DFT results

1. amorphous In-Ga-Zn oxide (In:Ga:Zn = 2:3:1), In atom (bonded to 6 O; 3.91 Å from the defect) at interstitial H (charge -1; as a hydroxyl; nearest metals Zn at 2.2 Å, In at 2.4 Å, In at 2.6 Å, In at 2.8 Å and Ga at 3.3 Å): r2SCAN (remark: not checked against measurements; a learned potential made the glass; metals trap two of the electrons, and in HSE06 such forms are almost never as stable as charge +1; without the cell's charged background, about 0.2 eV higher per unit of positive charge; with the core hole its sign may differ) initial-state In 1s binding-energy shift (relative to its element's mean in the defect-free film) -0.09 eV, initial-state In 1s binding-energy shift (relative to the same atom without the defect) -0.26 eV
2. amorphous In-Ga-Zn-O (In:Ga:Zn = 4:1:1), In atom (bonded to 5 O; 2.60 Å from the defect) at two interstitial H from a split H2 (charge 0; as one H on metal and a hydroxyl; the metals nearest to either H are In at 1.8 Å, In at 2.6 Å, In at 2.6 Å, In at 2.6 Å and In at 2.7 Å): r2SCAN (remark: not checked against measurements; a learned potential made the glass; with the core hole its sign may differ) initial-state In 1s binding-energy shift (relative to its element's mean in the defect-free film) -0.07 eV, initial-state In 1s binding-energy shift (relative to the same atom without the defect) 0.28 eV
3. In2O3 with an amorphous structure, In atom (neighbours O at 2.09, 2.13, 2.13, 2.16, 2.41 and 2.62 Å; nearest metal In at 3.06 Å; 2.49 Å from the defect) at an O vacancy (charge +2; the missing O was bonded to 4 In; nearest metals In at 2.3 Å, In at 2.5 Å, In at 2.5 Å, In at 2.7 Å and In at 3.7 Å): r2SCAN (remark: not checked against measurements; a learned potential made the glass; without the cell's charged background, about 0.2 eV higher per unit of positive charge; with the core hole its sign may differ) initial-state In 1s binding-energy shift (relative to its element's mean in the defect-free film) 0.51 eV, initial-state In 1s binding-energy shift (relative to the same atom without the defect) 0.54 eV
4. amorphous In-Zn oxide (In:Zn = 5:1), In atom (bonded to 5 O; to 6 O without the defect; 2.46 Å from the defect) at an O vacancy holding one H (charge +1; as H on metal; the missing O was bonded to 4 In; nearest metals In at 2.0 Å, In at 2.3 Å, In at 2.5 Å, In at 2.9 Å and Zn at 3.4 Å): r2SCAN (remark: not checked against measurements; a learned potential made the glass; without the cell's charged background, about 0.2 eV higher per unit of positive charge; with the core hole its sign may differ) initial-state In 1s binding-energy shift (relative to its element's mean in the defect-free film) 0.22 eV, initial-state In 1s binding-energy shift (relative to the same atom without the defect) 0.20 eV
5. amorphous In-Zn oxide (In:Zn = 1:2), In atom (bonded to 6 O; 2.40 Å from the defect) at an O vacancy holding two H (charge +2; as one H on metal and a hydroxyl; the missing O was bonded to 1 In and 3 Zn; nearest metals Zn at 1.7 Å, In at 1.9 Å, Zn at 2.2 Å, Zn at 2.7 Å and In at 3.3 Å): r2SCAN (remark: not checked against measurements; a learned potential made the glass; without the cell's charged background, about 0.2 eV higher per unit of positive charge; with the core hole its sign may differ) initial-state In 1s binding-energy shift (relative to its element's mean in the defect-free film) 0.26 eV, initial-state In 1s binding-energy shift (relative to the same atom without the defect) 0.39 eV
6. a-InGaO (In:Ga = 1:2), In atom (bonded to 6 O; to 5 O without the defect; 2.96 Å from the defect) at interstitial H (charge -1; as a hydroxyl; nearest metals Ga at 2.3 Å, Ga at 2.5 Å, Ga at 2.5 Å, Ga at 2.6 Å and In at 3.0 Å): r2SCAN (remark: not checked against measurements; a learned potential made the glass; metals trap two of the electrons, and in HSE06 such forms are almost never as stable as charge +1; includes a lasting rearrangement of the glass; without the cell's charged background, about 0.2 eV higher per unit of positive charge; with the core hole its sign may differ) initial-state In 1s binding-energy shift (relative to its element's mean in the defect-free film) 0.69 eV, initial-state In 1s binding-energy shift (relative to the same atom without the defect) 0.15 eV
7. a-InGaO (In:Ga = 1:1), In atom (bonded to 6 O; 3.84 Å from the defect) at an O vacancy holding one H (charge +1; as H on metal; the missing O was bonded to 3 In and 1 Ga; nearest metals Ga at 1.9 Å, In at 2.3 Å, In at 2.6 Å, In at 2.7 Å and Ga at 3.6 Å): r2SCAN (remark: not checked against measurements; a learned potential made the glass; without the cell's charged background, about 0.2 eV higher per unit of positive charge; with the core hole its sign may differ) initial-state In 1s binding-energy shift (relative to its element's mean in the defect-free film) -0.10 eV, initial-state In 1s binding-energy shift (relative to the same atom without the defect) 0.08 eV
8. amorphous In-Ga-Zn oxide (In:Ga:Zn = 2:1:2), In atom (bonded to 5 O; to 6 O without the defect; 2.12 Å from the defect) at an O vacancy with one H 2.1 Å away (charge -1; as H on metal; the missing O was bonded to 3 In and 1 Zn; the metals nearest to the vacant site are Zn at 1.7 Å, In at 1.7 Å, In at 2.1 Å, In at 2.6 Å and Zn at 3.6 Å): r2SCAN (remark: not checked against measurements; a learned potential made the glass; it may ionize in a larger cell; metals trap two of the electrons, and in HSE06 such forms are almost never as stable as charge +1; without the cell's charged background, about 0.2 eV higher per unit of positive charge; with the core hole its sign may differ) initial-state In 1s binding-energy shift (relative to its element's mean in the defect-free film) -0.03 eV, initial-state In 1s binding-energy shift (relative to the same atom without the defect) 0.28 eV
9. a-InGaO (In:Ga = 3:1), In atom (bonded to 5 O; to 6 O without the defect; 3.60 Å from the defect) at an O vacancy holding two H (charge 0; as two H on metals; the missing O was bonded to 4 In; nearest metals In at 2.2 Å, In at 2.2 Å, In at 2.2 Å, In at 2.4 Å and In at 3.7 Å): r2SCAN (remark: not checked against measurements; a learned potential made the glass; with the core hole its sign may differ) initial-state In 1s binding-energy shift (relative to its element's mean in the defect-free film) 0.10 eV, initial-state In 1s binding-energy shift (relative to the same atom without the defect) 0.02 eV
10. amorphous In-Ga-Zn-O (In:Ga:Zn = 5:1:3), In atom (bonded to 6 O; 3.32 Å from the defect) at an O vacancy holding one H (charge +1; as H on metal; the missing O was bonded to 2 In and 2 Zn; nearest metals Zn at 1.8 Å, In at 2.2 Å, In at 2.2 Å, Zn at 2.9 Å and Zn at 3.5 Å): r2SCAN (remark: not checked against measurements; a learned potential made the glass; without the cell's charged background, about 0.2 eV higher per unit of positive charge; with the core hole its sign may differ) initial-state In 1s binding-energy shift (relative to its element's mean in the defect-free film) -0.04 eV, initial-state In 1s binding-energy shift (relative to the same atom without the defect) 0.00 eV
11. amorphous In-Ga-Zn-O (In:Ga:Zn = 2:1:3), In atom (bonded to 4 O; 3.90 Å from the defect) at an O vacancy (charge 0; the missing O was bonded to 3 In; nearest metals In at 1.9 Å, In at 2.0 Å, In at 2.6 Å, Ga at 2.7 Å and Ga at 3.2 Å): r2SCAN (remark: not checked against measurements; a learned potential made the glass; with the core hole its sign may differ) initial-state In 1s binding-energy shift (relative to its element's mean in the defect-free film) 0.06 eV, initial-state In 1s binding-energy shift (relative to the same atom without the defect) -0.01 eV
12. InGaZnO4 quenched into the amorphous state at 3 K ps⁻¹, In atom (bonded to 6 O; 3.71 Å from the defect) at an O vacancy holding one H (charge -1; as H on metal; the missing O was bonded to 2 Ga and 2 Zn; nearest metals Ga at 1.6 Å, Zn at 1.7 Å, Zn at 2.0 Å, Ga at 2.5 Å and Zn at 3.4 Å): r2SCAN (remark: not checked against measurements; a learned potential made the glass; it may ionize in a larger cell; metals trap two of the electrons, and in HSE06 such forms are almost never as stable as charge +1; without the cell's charged background, about 0.2 eV higher per unit of positive charge; with the core hole its sign may differ) initial-state In 1s binding-energy shift (relative to its element's mean in the defect-free film) 0.11 eV, initial-state In 1s binding-energy shift (relative to the same atom without the defect) -0.14 eV
13. amorphous In-Ga-Zn-O (In:Ga:Zn = 10:1:1), In atom (bonded to 6 O; 3.90 Å from the defect) at an O vacancy (charge 0; the missing O was bonded to 4 In; nearest metals In at 1.4 Å, In at 2.1 Å, In at 2.2 Å, In at 2.5 Å and In at 3.8 Å): r2SCAN (remark: not checked against measurements; a learned potential made the glass; it may ionize in a larger cell; with the core hole its sign may differ) initial-state In 1s binding-energy shift (relative to its element's mean in the defect-free film) -0.01 eV, initial-state In 1s binding-energy shift (relative to the same atom without the defect) 0.07 eV
14. a-InGaO (In:Ga = 2:1), In atom (neighbours O at 2.10, 2.11, 2.17, 2.27 and 2.35 Å; H at 1.89 Å; nearest metal Ga at 3.16 Å; 1.89 Å from the defect) at an O vacancy holding one H (charge +1; as H on metal; the missing O was bonded to 3 In and 1 Ga; nearest metals In at 2.2 Å, In at 2.2 Å, In at 2.2 Å, Ga at 2.3 Å and Ga at 4.0 Å): r2SCAN (remark: not checked against measurements; a learned potential made the glass; without the cell's charged background, about 0.2 eV higher per unit of positive charge; with the core hole its sign may differ) initial-state In 1s binding-energy shift (relative to its element's mean in the defect-free film) 0.18 eV, initial-state In 1s binding-energy shift (relative to the same atom without the defect) 0.38 eV
15. a-InZnO (In:Zn = 1:1), In atom (bonded to 5 O and 1 H; to 6 O without the defect; 2.13 Å from the defect) at an O vacancy holding one H (charge +1; as H on metal; the missing O was bonded to 2 In and 2 Zn; nearest metals Zn at 1.9 Å, In at 2.1 Å, In at 2.2 Å, Zn at 2.3 Å and Zn at 3.0 Å): r2SCAN (remark: not checked against measurements; a learned potential made the glass; without the cell's charged background, about 0.2 eV higher per unit of positive charge; with the core hole its sign may differ) initial-state In 1s binding-energy shift (relative to its element's mean in the defect-free film) -0.02 eV, initial-state In 1s binding-energy shift (relative to the same atom without the defect) 0.38 eV
16. amorphous In-Ga-Zn-O (In:Ga:Zn = 3:2:1), In atom (bonded to 6 O; 3.73 Å from the defect) at an O vacancy holding two H (charge 0; as two H on metals; the missing O was bonded to 3 In and 1 Ga; nearest metals In at 2.1 Å, Ga at 2.2 Å, In at 2.4 Å, In at 2.4 Å and Ga at 3.7 Å): r2SCAN (remark: not checked against measurements; a learned potential made the glass; with the core hole its sign may differ) initial-state In 1s binding-energy shift (relative to its element's mean in the defect-free film) -0.26 eV, initial-state In 1s binding-energy shift (relative to the same atom without the defect) -0.09 eV